When the reaction Al-O + HCl → Al-Cl + H-O of one molecule with one Al-O bond in non-crystalline LaAlO<sub>3</sub> (at one 1.74 Å bond picked for a low transition state and for a low product, with the attacked Al bonded to 4 O, and the leaving O to 2 Al and 1 La at angles of 121° and 143° to the bond, in the product) is calculated with r2SCAN+rVV10 (remark: a learned potential made the glass; other bonds change too; the molecule splits at another bond first; the attacked bond doesn't fully break), the q<sub>Bader</sub>(attacked Al) is 2.48 e, the Bader charge of the leaving oxygen is -1.57 e, the net Bader charge on the reacting molecule's Cl is -0.78 e and the net atomic charge of the transferred H from Bader analysis is 0.65 e.

When the reaction Al-N + H2 → Al-H + H-N of one molecule with one Al-N bond in amorphous Al3O3N (at one 1.97 Å bond picked as typical, with the attacked Al bonded to 3 O and 2 N, and the leaving N to 4 Al at angles of 88°, 98° and 124° to the bond, at the transition state) is calculated with r2SCAN+rVV10 (remark: a learned potential made the glass; other bonds change too), the q<sub>Bader</sub>(attacked Al) is 2.46 e, the Bader charge of the leaving nitrogen is -2.13 e, the Bader charge on the attacking H atom of the molecule is -0.60 e and the net atomic charge of the transferred H from Bader analysis is 0.32 e.

When the reaction Al-O + NH3 → Al-NH2 + H-O of one molecule with one Al-O bond in amorphous Al2SiO5 (at one 1.72 Å bond picked for a low transition state and for a low product, with the attacked Al bonded to 4 O, and the leaving O to 2 Al at an angle of 169° to the bond, in the product) is calculated with r2SCAN+rVV10 (remark: a learned potential made the glass; other bonds change too; the attacked bond doesn't fully break), the q<sub>Bader</sub>(attacked Al) is 2.48 e, the Bader charge of the leaving oxygen is -1.52 e, the net Bader charge on the reacting molecule's N is -1.68 e and the net atomic charge of the transferred H from Bader analysis is 0.66 e.